Compound, Case, Method, Remark, Minimum F–N distance [Å], Average change in bond vectors far from the dopants [Å]
unsupported (001) nanosheet comprising 6 cationic layers of m-Hf0.5Zr0.5O2 (P21/c), "Hf and Zr in alternate planes, 2×1 cell, bare, doped with 1 N for O and 1 F for O per 53 Å² cell, dopants in the middle layers", r²SCAN+rVV10, not checked against measurements, 3.87, 0.02